We ran PET-MAD-S 1.6 (machine-learned potential) on Mo2NbN3 [No. 194] and found that its Hill-averaged shear modulus GH is 181.8 GPa, its Hill-averaged Young's modulus is 453.6 GPa, its configurational energy (P-3m1 ordering taken as zero) is -0.805 meV atom⁻¹, its isotropic Poisson ratio (VRH) is 0.247, its aggregate compressional wave velocity VP is 7.845 km/s and its transverse wave speed cT in a polycrystalline solid is 4.546 km/s.
We ran SevenNet-l3i5 (machine-learned potential) on GaInSc2O6 [No. 146] and found that its minimum optical phonon frequency ω_min at the Γ point (imaginary modes negative) is 152.5 cm^-1.